First-principles data

HSE06 on r²SCAN geometries predicts that a Ga atom (bonded to 4 O; 2.95 Å from the defect) at an O vacancy (charge +2; the missing O was bonded to 2 In, 1 Ga and 1 Zn; nearest metals In at 2.3 Å, Zn at 2.3 Å, In at 2.9 Å, Ga at 2.9 Å and Ga at 3.4 Å) in amorphous phase of In-Ga-Zn-O with 2:3:1 cation stoichiometry (remark: such values missed their lab check; a learned potential made the glass) has a NQCC C_Q for Ga-71 of -24.0 MHz.
r²SCAN+rVV10//rev-vdW-DF2 gives the elementary step Si3H8* → SiH3SiHSiH3* + H* on tetragonal WSi2(112) (Si termination) with N(CH3)2 pre-adsorbed at 4.0 per nm² (supercell area of 1.24 nm²) (remark: the same calculation in rev-vdW-DF2 missed its lab check on clean surfaces' barriers) an intrinsic activation energy of the surface step, from the adsorbed reactant of 1.09 eV, a reverse E_a relative to isolated adsorbed products of 1.52 eV and a transition-state energy referenced to the vapour-phase reactant of 0.64 eV.
DFT-HSE06 predicts that substitutional P on the C site paired with substitutional Mg on the Si site (P_C–Mg_Si) in 4H-SiC (4H polytype, charge 0, spin 1/2, on the quasi-cubic site of C and the quasi-cubic site of Si, about Cs symmetry, nucleus: Si with 4 C at 1.85 to 1.89 Å, 1.85 Å from the atom with the most spin, mean of 2 alike) (remark: the isotropic part lacks core polarization) has a smallest-magnitude principal value of the ²⁹Si hyperfine tensor of 28.9 MHz, a ²⁹Si principal hyperfine coupling constant (intermediate in magnitude) of 29.6 MHz and a ²⁹Si A-tensor eigenvalue of greatest magnitude of 30.3 MHz.
HSE06 ΔSCF gives a Si atom (bonded to 3 C at 1.86 to 1.88 Å and 1 S at 2.27 Å; bonded to the added S; 0.8 Å into the 4H-SiC from the interface at the Si face (0001) of 4H-SiC) at a Si dangling bond (backed by three C) with added SH (charge +1; spin moment 1 μB; 0.7 Å into the amorphous SiO2 from the interface at the Si face (0001) of 4H-SiC) in a stack of SiO2 on the polar planes of SiC (4H polytype) (remark: atoms' shifts narrowly missed their lab check; one small model of the interface; the mean of any spin-split line; the frozen core made Si's shifts 12% too large in test molecules) a ΔE_B(Si 2p) relative to the same atom in the defect-free system of 1.54 eV.
r²SCAN ΔSCF on r²SCAN+rVV10 geometries gives a C atom (in C4H9O; bonded to 3 H and C; one of 3 alike) of reacted tBuOH (split into C4H9O (on Hf) and H (on O)) on pristine monoclinic HfO2(-111) (adsorption density 0.76 nm⁻²) (remark: its lab check passed, but had no case like this; other products may be lower) a binding energy E_b of the carbon 1s level with respect to the vacuum level of the surface without adsorbates (calibrated to one measured line) of 289.95 eV.
PBEsol on r²SCAN+rVV10 geometries predicts that the short-circuited TiN(111)/wz-Al0.67Sc0.33N(0001)/TiN(111) heterostructure with each electrode terminated by its Ti plane (8 cation planes thick, ordered alloy with zigzag chains of the rarer cation, rock-salt TiN strained to fit the film, abrupt single-domain model, with Al in place of all the outermost cations at its top interface, at the bottom electrode) (remark: the same calculation in r2SCAN+rVV10 missed its lab check; the electrode is strained by up to 5.6%; includes any change in the interface's bonding) has a ferroelectric modulation of the electron barrier height (polarisation away from minus towards the electrode) of -1.12 eV.
HSE06 on r²SCAN geometries gives a Ga atom (bonded to 4 O at 1.83 to 1.89 Å) (the higher in coupling of 2 such) in amorphous phase of In-Ga-Zn-O with 3:2:1 cation stoichiometry (quenched sample no. 7, free of defects) (remark: such values missed their lab check; a learned potential made the glass) a NQCC C_Q for Ga-71 of 16.7 MHz.
DFT-HSE06 gives an O vacancy holding one H in amorphous In-Sc oxide (In:Sc = 5:1) (remark: a learned potential made the glass; not checked against measurements; the RPA puts such levels lower in energy; some of its traps are shallow in r2SCAN, and may ionise in a larger cell; leaves out sites that trap nothing; at some sites another trap is over 1 eV lower) a standard deviation among sites of the thermodynamic charge transition level (+1/-1) of 0.34 eV and a site-to-site variation (standard deviation) of the +1/-1 level, after any energetically favourable hop at each charge of 0.10 eV.
LAK ΔSCF on r²SCAN geometries gives an O atom (neighbours Ga at 2.07 Å (which has 4 O), In at 2.16 Å (4 O), In at 2.18 Å (5 O), Zn at 2.18 Å (5 O); 2.15 Å from the defect) at an O vacancy (charge 0; the missing O was bonded to 2 In and 1 Ga; nearest metals In at 1.6 Å, Ga at 1.7 Å, In at 2.4 Å, Zn at 3.3 Å and In at 3.6 Å) in amorphous phase of In-Ga-Zn-O with 5:1:6 cation stoichiometry (remark: not checked against measurements; a learned potential made the glass; it may ionize in a larger cell) a XPS chemical shift ΔE_b of the O 1s level relative to its mean in the defect-free film of 0.27 eV.
rev-vdW-DF2 predicts that (CH3)2NNH2 adsorbed on Ru(0001) with a precoverage of 4.9 C2H5 nm⁻² (supercell area of 1.02 nm²) (remark: the layer has a lower arrangement that the search missed; the search may have missed a lower arrangement of the layer) has a Bader charge on the adsorbate (net) of 0.08 e, an adsorption-induced work function change of -0.56 eV and a highest harmonic wavenumber of the adsorbate of 3307 cm^-1.
HSE06+D3(BJ)//r²SCAN+rVV10 gives Re_4 on clean GaAs(110) (minimum-energy configuration found, non-reacted with the surface) (remark: the same calculation in r2SCAN+rVV10 missed its lab check; may include a change of the surface itself; rests on an intact structure that is metastable against reacting with the surface; the flat form isn't level) an E_b/n relative to isolated adatoms (positive = attractive) of 1.35 eV, an average binding energy per atom of the supported cluster, free-atom reference (positive = bound) of 4.80 eV and an energy required to break up into separate 2- and 2-atom clusters on the surface of 2.58 eV.
rev-vdW-DF2 on r²SCAN+rVV10 geometries gives single magnesium adatom on suspended monolayer InSe without defects (remark: not checked against measurements; may not be converged; a lower state that displaces an atom of the sheet isn't counted) a through-sheet diffusion barrier from the deepest site of 1.07 eV.
DFT-r2SCAN gives a vacancy on the La sublattice paired with an interstitial N atom (V_La–N_i) in LaAl2 (Fd-3m, No. 227) (remark: not checked against measurements) an E_f − E_f,min for N sites, Al-rich limit bounded by zero native defect formation energy of 0.26 eV, an E_f − E_f,min for N sites, La-rich limit bounded by zero native defect formation energy of 2.91 eV and a relative formation energy of N (most stable site = 0) at chemical potentials midway between the two limits of 1.58 eV.
r²SCAN+rVV10 gives the reaction O-SnBr3* + H2O → O-SnBr2(OH)* + HBr (co-reactant's ligand exchange; following O-H* + SnBr4 → O-SnBr3* + HBr; the grafted Sn is bonded to one O and one OH of the surface) on hexagonal wurtzite ZnO(0001) surface hydroxylated with 5.6 bridge-bonded OH per nm² (1.08 nm² supercell) (remark: other bonds change too; the polar slab has an unscreened field; the reference surface relaxed to a lower form; the saddle covers only part of the step; the saddle may be that of another motion) a R(H-Br) in the transition-state geometry, new bond of 2.59 angstrom, a R(Sn-O) in the transition-state geometry, new bond of 4.02 angstrom, a transition-state interatomic distance of the O–H bond broken in the reaction of 0.96 angstrom, a transition-state interatomic distance of the Zn–Br bond broken in the reaction of 2.51 angstrom, a transition-state interatomic distance of the Sn–Br bond broken in the reaction of 4.29 angstrom and a lower-bound estimate of the transition structure's imaginary frequency of 52 cm^-1.
DFT-r2SCAN predicts that the recoil ejection of SiF from the surface of Cl-passivated Si(111) (one Cl per top-layer Si) after substitution of F for Cl at 2.6 nm⁻² (recoil group: whole SiF, direction: outward normal, Si-Si bonds to surface: 3, depth of group's Si below highest atom: 2.06 Å, cell: 1.15 nm², temperature: 0 K) (remark: Bader's method divides the host's own bonds unreliably) has a q_Bader of the kicked Si (before the kick) of 0.80 e and an average QTAIM charge of the Si atoms directly bonded to it before the impulse of 0.09 e.
HSE06-D3//r²SCAN+rVV10 predicts that CF2 on the α-quartz SiO2(10-10) surface with a vicinal silanol density of 7.6 per nm² (molecular adsorption, coverage 0.76 nm⁻²) (remark: the same calculation in r2SCAN+rVV10 missed its lab check; at best metastable, as a reacted form is lower in r2SCAN+rVV10) has an adsorption energy, negative when adsorption is favourable of -0.41 eV.
detailed balance with unit sticking on optB88-vdW//rev-vdW-DF2 gives CH3CH(CH3)CH3 adsorbed on Al-terminated NiAl(100) (remark: the same calculation in rev-vdW-DF2 missed its lab check on binding energies) a log10 of the thermal desorption rate constant k_des in s⁻¹ at 200 °C of 10.7, a log10 of the thermal desorption rate constant k_des in s⁻¹ at 300 °C of 11.4 and a log10 of the thermal desorption rate constant k_des in s⁻¹ at 400 °C of 11.8.
DFT-r2SCAN predicts that substitutional Ta on the Al site (Ta_Al) in zinc-blende AlSb (neutral charge state, spin magnetic moment 2 μ_B) has a Ta off-site displacement Δr of 0.01 angstrom.
HSE06 on r²SCAN geometries gives amorphous GeSe with one added Co atom (total charge +3, E_F halfway between the band edges, sample mean over cells with the metal at each cell's lowest-energy site) (remark: not checked against measurements; a learned potential made the glass; an electronic state is unsure) an E_sol (ref. free Co atom) of -2.57 eV.
PBEsol ΔSCF on r²SCAN+rVV10 geometries gives a surface Ir atom (bonded to 9 Ir, and to Ti of the adsorbate; level with the adsorbate-free surface's top heavy atom) beside intact adsorbed TiI4 on bare Ir(111) (coverage 0.98 per nm²) (remark: its lab check passed, but had no case like this; partly dissociated, with a bond stretched by over 18%; at best metastable, as a reacted form is lower) an Ir 4f7/2 binding energy (referenced to the Fermi level, calibrated to one measured line) of 60.52 eV and an Ir 4f7/2 chemical shift referenced to the substrate's own Ir 4f7/2 line of -0.28 eV.
rev-vdW-DF2 gives SiBr2N(CH3)2/MoSi2(110) (tetragonal phase, Mo/Si-terminated) (remark: some starts fell apart, so it may be short-lived) a Bader charge on the adsorbate (net) of -0.42 e, an adsorption-induced work function change at a coverage of one adsorbate per 1.25 nm² of 0.14 eV and a highest harmonic wavenumber of the adsorbate of 3048 cm^-1.
DFT-r2SCAN predicts that an O atom (bonded to 2 In, 1 Ga and 1 Zn at 1.86 to 2.29 Å) in amorphous In-Ga-Zn oxide (In:Ga:Zn = 5:1:3) (defect-free, quenched sample 6) (remark: such values missed their lab check; a learned potential made the glass; the sign means little, as η is near 1) has a ¹⁷O quadrupolar coupling constant C_Q of -2.72 MHz and an electric field gradient asymmetry parameter of 0.92.
binary-encounter-Bethe (BEB) theory on G0W0 levels//ωB97X-D3(BJ) predicts that gaseous Ti(NMe2)2(OH)2 (name: bis(dimethylamido)dihydroxotitanium) (remark: not checked against measurements) has a peak electron-impact TICS of 25.7 Å² and a peak position of the electron-impact ionization cross section of 78 eV.
G0W0@ωB97X-D3(BJ)//ωB97X-D3(BJ) predicts that gaseous GaCl2(iPr-amd) (name: dichloro(N,N'-diisopropylacetamidinato)gallium) (remark: not checked against measurements) has an IE of occupied level 20, numbered from the top with degenerate levels merged of 20.7 eV, an IE of occupied level 21, numbered from the top with degenerate levels merged of 22.7 eV, an IE of occupied level 22, numbered from the top with degenerate levels merged of 23.6 eV, an IE of occupied level 23, numbered from the top with degenerate levels merged of 24.0 eV, an IE of occupied level 24, numbered from the top with degenerate levels merged of 24.2 eV and an IE of occupied level 25, numbered from the top with degenerate levels merged of 25.9 eV.
HSE06 on r²SCAN+rVV10 geometries gives a 6-layer stack of BN in Ab Bc Ca Ab Ca Ab stacking (stacking notation starts at the bottom, capitals mark anions) (remark: not checked against measurements) a V_2 − V_1 (mean electrostatic potential at each layer's atoms, layers numbered from the bottom) of 134.7 mV, a V_3 − V_2 (mean electrostatic potential at each layer's atoms, layers numbered from the bottom) of 119.5 mV, a V_4 − V_3 (mean electrostatic potential at each layer's atoms, layers numbered from the bottom) of 114.2 mV, a V_5 − V_4 (mean electrostatic potential at each layer's atoms, layers numbered from the bottom) of -112.0 mV and a V_6 − V_5 (mean electrostatic potential at each layer's atoms, layers numbered from the bottom) of 86.8 mV.
DFT-HSE06 gives substitutional Zr on the Al site paired with substitutional Mg on the Al site (Zr_Al–Mg_Al) in alpha-Al2O3 (charge +1, spin 1/2, about C1 symmetry, nucleus: Al with 6 O at 1.85 to 1.96 Å, 1.94 Å from the atom with the most spin) (remark: the isotropic part lacks core polarization) an isotropic hyperfine parameter a for ²⁷Al of -13.3 MHz and an axial part b of the aluminum-27 hyperfine interaction (A∥ = A_iso + 2b) of 0.84 MHz.
DFT-HSE06 predicts that interstitial H near the interface of amorphous HfO2 on amorphous SiO2 (0.1 Å into the amorphous HfO2 from interface 1, bonded to 1 O at charge +1, bonded to 1 Si at charge -1) (remark: one site in one model) has a M_tot (spin) for charge state +1 of 0.00 μ_B, a shortest bond length of the H atom, to O, charge state +1 of 1.002 angstrom and a Q(H) from IAO analysis, charge state +1 of 0.39 e.
r²SCAN+rVV10 predicts that a shorted capacitor of polar (Pca21) ZrO2 (001) between W(110) electrodes (8 cation planes thick, bcc W strained to fit the film, abrupt single-domain model, polarization counted from cubic fluorite, with 1/2 N added for each outermost cation at its top interface, polarized away from the top interface, at the interface that the polarization points toward) (remark: not checked against measurements) has a number of contacts from film O to electrode W, normalized by interface area of 8.8 per nm², a length of the shortest contact between oxygen in the film and tungsten in the electrode of 2.00 angstrom, an interatomic distance averaged over O(film)···W(electrode) contacts of 2.08 angstrom, a number of contacts from film Zr to electrode W, normalized by interface area of 28.8 per nm², a length of the shortest contact between zirconium in the film and tungsten in the electrode of 2.83 angstrom and an interatomic distance averaged over Zr(film)···W(electrode) contacts of 3.25 angstrom.
binary-encounter-Bethe (BEB) theory on G0W0 levels//ωB97X-D3(BJ) gives gaseous PCl2(NCO) (name: dichloro(isocyanato)phosphine) (remark: not checked against measurements) a Maxwellian-averaged ionization rate coefficient at an electron temperature of 2 eV of 2.4e-16 m³/s, a Maxwellian-averaged ionization rate coefficient at an electron temperature of 3 eV of 2.3e-15 m³/s, a Maxwellian-averaged ionization rate coefficient at an electron temperature of 5 eV of 1.6e-14 m³/s and a Maxwellian-averaged ionization rate coefficient at an electron temperature of 10 eV of 9.2e-14 m³/s.
rev-vdW-DF2 gives Al/Ru-terminated RuAl(110) with one outermost Al atom replaced by Sb a Sb height above the topmost atoms of the clean surface of 0.38 angstrom, a Sb off-centering distance of 0.38 angstrom, a distance from the antimony atom to its nearest ruthenium neighbor of 2.66 angstrom, a distance from the antimony atom to its nearest aluminum neighbor of 3.08 angstrom, a net Bader charge of Sb of 0.21 e and a maximum relaxation distance of any host atom of 0.07 angstrom.
rev-vdW-DF2 gives diffusion of subsurface P toward the Pd(111) surface (from the preferred subsurface site in the top 2.15 Å to the preferred adsorption site, at 1.7 P atoms per nm²) (remark: not checked against measurements) an overall activation barrier E_a (not ZPE-corrected) of 1.19 eV, a zero-point energy (ZPE) contribution to the activation barrier of -0.03 eV and an attempt frequency at 300 °C of 8.9e+12 s⁻¹.
DFT-r2SCAN predicts that a Ga atom (bonded to 5 O; 3.98 Å from the defect) at interstitial H (charge -1; as H on metal; nearest metals Ga at 1.5 Å, Ga at 2.7 Å, Ga at 2.9 Å, In at 3.2 Å and Ga at 3.3 Å) in amorphous In-Ga oxide (In:Ga = 1:5) (remark: such values missed their lab check; a learned potential made the glass; usually not the lowest form at this charge; includes a lasting rearrangement of the glass) has a NQCC C_Q for Ga-71 of -27.1 MHz and an electric field gradient asymmetry parameter of 0.64.